ωB97X-D3(BJ) run on gaseous ZnMe(OPh)⁻, doublet, anion of: methyl(phenoxo)zinc finished: Zn(center)–C(ligand) distance = 2.035 Å, internuclear separation R(Zn–O) = 1.980 Å, angle C-Zn-O = 119 deg
r2SCAN+rVV10 run on single Fe atom on free-standing monolayer 1H-WS2 with a V_WS3 vacancy complex (one W and three neighbouring S, cut from the upper face) (remark: this method missed its lab check) finished: E_bind at the most favourable binding site, free-atom reference, positive when bound = 5.41 eV, formation energy at the most stable site, referenced to bulk Fe = -0.53 eV, ΔE_min (ref. adatom on pristine sheet) = -3.76 eV